First-principles data

1. bare Ru(0001) versus methylated amorphous SiO2 (a model of SiOCH), with 2.8 Si-CH3 and 1.4 OH per nm², initial uptake of tricarbonyl(trimethylenemethane)ruthenium after the inhibitor pentanenitrile (100 Pa; a layer with a one-molecule gap in each cell wherever it stays), precursor at 10 Pa: transition-state theory on rev-vdW-DF2//r2SCAN+rVV10 (no better than guessing on published processes) (remark: this method missed its lab check on sticking probabilities; first steps on ideal surfaces, not a film's selectivity; one patch of a glass that a learned potential made; the slab may have a lower form; this approach missed its lab check on selectivity; uptake on Ru(0001) may be too high; uptake on SiOCH may be too low) log10 of the ratio of the uptake rate on Ru(0001) to that on SiOCH at 150 °C 11.3